Computed values

Calculations on Ga2 N5 Sc3 (space group I-4m2) with SevenNet-l3i5 (machine-learned potential) yield a shear modulus (Hill average) of 56.15 GPa, a Young's modulus (Hill average) of 150.4 GPa, an elastic constant C11 of 257.1 GPa, an elastic constant C12 of 74.98 GPa, an elastic constant C13 of 132.1 GPa and an elastic constant C33 of 214.3 GPa.

With HSE, we obtain for Hg3 S1 Te2 (space group P1) a formation energy of -0.19 eV/atom.

Calculations on BaSrFe2O6 (space group P4/mmm) (+6.75% shear strain between [001] and [100]) with OFR2 yield a magnetic moment of 0.73 μB/atom.

With r²SCAN, we obtain for CdHgZn2Te4 (space group Pm) (remark: without LO-TO splitting) a highest zone-center phonon of 176 cm-1.

With r²SCAN, we obtain for Fe1 Nb1 Ta1 (space group Fmmm) a density of 11.77 g/cm³, a mean distance to the nearest neighbour of 2.584 Å, a lattice constant a of 5.159 Å, a lattice constant b of 8.443 Å, a lattice constant c of 8.545 Å and a mean distance from the Fe site to its 10 nearest neighbours of 2.586 Å.

Calculations on Co4 Ni1 (space group Immm) (biaxial ε∥ = -1.6%, (100) plane) with r²SCAN yield a volume of 10.5 Å³/atom.

With GGA-PBEsol, we obtain for Li2 Nb2 O7 Pb1 (space group I4/mmm) a volume of 11.7 Å³/atom.

With PET-OMat-S (machine-learned potential), we obtain for H6 Li3 Rh1 (space group C2/m) (remark: without LO-TO splitting) a highest zone-center phonon of 2001 cm-1.

With PET-OMat-S (machine-learned potential), we obtain for Ni3Cu (space group Pmm2) a formation energy of 0.05 eV/atom.

With GGA-PBEsol, we obtain for Cs1 Li3 Se12 Ta4 (space group Im-3) a lowest optical phonon at the zone centre (negative if imaginary) of -139.1 cm⁻¹, a reflectance at 589 nm of 53.39 %, a refractive index at 589 nm of 3.229, an extinction coefficient at 589 nm of 3.135, a refractive index at 193 nm of 2.142 and an extinction coefficient at 193 nm of 1.351.

Calculations on Mo4 S1 Te9 V1 (space group Cm) with r2SCAN+rVV10 yield a density of 7.021 g/cm³, a mean distance to the nearest neighbour of 2.624 Å, a lattice constant a of 23.34 Å, a lattice constant b of 3.478 Å, a lattice constant c of 9.431 Å and a β of the conventional cell of 93.54 °.

Calculations on cubic perovskite GeTiO3 with rev-vdW-DF2+U yield a shear modulus (Hill average) of 87.08 GPa, a Young's modulus (Hill average) of 225.2 GPa, an elastic constant C11 of 326.0 GPa, an elastic constant C12 of 109.0 GPa and an elastic constant C44 of 75.14 GPa.